At the PBE+D3(BJ) level, a neutral Zr interstitial in HfZrSe4 (P-3m1) (24-atom cell) shows a largest shift of a host atom of 0.121 Å.